Calculated properties

Task: estimate the PBEsol ΔSCF on HSE06 geometries result for a Hf atom (bonded to 6 O at 2.04 to 2.24 Å; 2.3 Å from the defect's centre; 3.7 Å into the amorphous HfO2 from the interface) at an O vacancy (charge +1; spin moment 1 μB; 4.1 Å into the amorphous HfO2 from the interface) in a stack of amorphous HfO2 on amorphous Al2O3 (remark: atoms' shifts narrowly missed their lab check; one small model of the interface; includes a wider rearrangement of the stack; includes a move of the unpaired electrons, which photoemission may not show; the frozen core made Hf's shifts 21% too large in test molecules).
Answer: final-state (screening) part of the Hf 4f shift (relative to the same atom without the defect) -0.56 eV